First-principles data

crystal  symmetry  case  functional  remark  direct multiphonon capture cross-section at 300 K (electron capture at charge +3) [cm²]
monoclinic hafnia  P2₁/c  pair made of a substitutional C impurity at the O site and the H interstitial (C_O–Hᵢ), on the O site with 3 Hf neighbours at a mean 2.08 Å, net spin 0 μB at charge +3 and 1 μB at charge +2, in a metastable form at charge +3  DD-r2SCAN + one-dimensional multiphonon theory with HSE06 coupling  it has rearranged away from the named sites; one charge is never the lowest (negative U); the carrier changes its orbital on the way; one vibration describes it poorly; from an extrapolated curve; near or past the s-wave limit, so it only shows fast capture; such values missed their lab check badly, and real capture can be far faster  2e-13